Calculated properties

Task: estimate the BLYP result for Ni replacing Au (Ni_Au) in tetragonal TlAuS₂ [P4/mbm, #127] (1 of 8 replaced) (remark: doubtful: it includes the strain energy of another functional's geometry).
Answer: substitution energy E_sub -0.4 eV

Task: estimate the SevenNet-l3i5 (machine-learned potential) result for Zn substituting for Cu in Sc3Cu [Pnma] (1 in 8).
Answer: substitution energy E_sub -0.2 eV

Task: estimate the DFT (PBEsol) result for Pb substituting for Ga in Sr3Ga3Ge2TaO14 [P321] (1 in 6).
Answer: substitution energy E_sub 3.8 eV

Task: estimate the DFT (r2SCAN) result for Au replacing Co (Au_Co) in orthorhombic AgCoRuNb [Pmmm, #47] (1 of 8 replaced).
Answer: substitution energy E_sub -0.1 eV

Task: estimate the DFT (r2SCAN) result for Sc replacing Pt (Sc_Pt) in Cr3Si-type PtNb₃ (1 of 8 replaced).
Answer: substitution energy E_sub 2.2 eV

Q: What does SCAN+rVV10 give for Sn replacing Al (Sn_Al) (next to 3 Mg and 6 Y) in trigonal AlYMg [P31m, #157] (1 of 9 replaced) (remark: doubtful: it includes the strain energy of another functional's geometry)?
A: The substitution energy E_sub is -1.0 eV.

Task: estimate the MACE-MPA-0 (machine-learned potential) result for Pb replacing Al (Pb_Al) in hexagonal Sn₃AlZr₅ [P6₃/mcm, #193] (1 of 4 replaced).
Answer: substitution energy E_sub 1.3 eV

Task: estimate the MACE-MPA-0 (machine-learned potential) result for In replacing Hf (In_Hf) (8-fold site) in tetragonal Hf₃GeO₈ [I4̄2m, #121] (1 of 12 replaced).
Answer: substitution energy E_sub 7.4 eV

Task: estimate the r2SCAN+SOC result for Ta replacing Sn (Ta_Sn) (5-fold site) in monoclinic SnZrS₂Se₂ [Cm, #8] (1 of 4 replaced) (remark: doubtful: it includes the strain energy of another functional's geometry).
Answer: substitution energy E_sub -2.0 eV

Q: What does SOGGA give for As replacing Te (As_Te) (site 2 of 2) in triclinic Ga₈Te₂Se₅S [P1, #1] (1 of 4 replaced) (remark: doubtful: it includes the strain energy of another functional's geometry)?
A: The substitution energy E_sub is 0.6 eV.

Task: estimate the hybrid DFT (HSE06) result for Pt replacing Cu (Pt_Cu) in orthorhombic In₄CuAg [Fmmm, #69] (1 of 4 replaced) (remark: doubtful: it includes the strain energy of another functional's geometry).
Answer: substitution energy E_sub -1.6 eV

Q: What does PET-MAD-S 1.6 (machine-learned potential) give for Pb substituting for Sb in Hf2GeSb [R3m] (1 in 13)?
A: The substitution energy E_sub is 1.3 eV.

Q: What does DFT (PBEsol) give for Nb substituting for Hf in Hf2TiNi [P4/mmm] (1 in 16) (remark: doubtful: the cells may differ in a second way, such as a distortion that only some of them made, so their differences needn't come from the stated change)?
A: The substitution energy E_sub is 0.4 eV.

Task: estimate the SevenNet-l3i5 (machine-learned potential) result for Pt replacing Ni (Pt_Ni) (site 1 of 2) in hexagonal Ni₆PdFe [P6̄m2, #187] (1 of 18 replaced).
Answer: substitution energy E_sub -0.2 eV

Task: estimate the HSE06+D3(BJ) result for Cl replacing O (Cl_O) in orthorhombic BaP₂O₄H₄ [Ccce, #68] (1 of 16 replaced).
Answer: substitution energy E_sub 3.7 eV

Q: What does PET-OMat-S (machine-learned potential) give for Os replacing Ru (Os_Ru) (site 1 of 3) in monoclinic FeRu₅Sc₆ [C2/m, #12] (1 of 10 replaced)?
A: The substitution energy E_sub is 0.3 eV.

Task: estimate the r2SCAN+D3(BJ)+SOC result for Hg substituting for Al in chalcopyrite CuAlSe2 [I-42d] (1 in 8).
Answer: substitution energy E_sub 2.2 eV

Task: estimate the hybrid DFT (HSE06) result for Ni substituting for Co in CoSn2 [I4/mcm] (1 in 8).
Answer: substitution energy E_sub -0.9 eV

Q: What does r2SCAN+SOC give for P replacing B (P_B) in tetragonal In₂Ru₂LaB [P4/mmm, #123] (1 of 4 replaced)?
A: The substitution energy E_sub is -0.8 eV.

Q: What does SevenNet-l3i5 (machine-learned potential) give for Ta replacing Nb (Ta_Nb) (next to 1 In, 12 Mn and 3 Nb) in trigonal InMn₈Nb₃ [P3m1, #156] (1 of 9 replaced)?
A: The substitution energy E_sub is -0.2 eV.

Q: What does MACE-MPA-0 (machine-learned potential) give for Ga replacing Cd (Ga_Cd) in tetragonal Zn₄CdO₅ [I4̄m2, #119] (1 of 5 replaced)?
A: The substitution energy E_sub is -1.7 eV.

Q: What does DFT (PBEsol) give for Ti replacing Mg (Ti_Mg) in pyrite-type magnesium peroxide (1 of 16 replaced)?
A: The substitution energy E_sub is 0.4 eV.

Task: estimate the DFT (r2SCAN) result for Mo replacing Ta (Mo_Ta) in orthorhombic FeTaSi [Pnma, #62] (1 of 8 replaced).
Answer: substitution energy E_sub 0.6 eV

Q: What does DFT (r2SCAN) give for In replacing Ge (In_Ge) (site 3 of 3) in orthorhombic Ca₅Ge₃O [Fmmm, #69] (1 of 12 replaced)?
A: The substitution energy E_sub is 0.5 eV.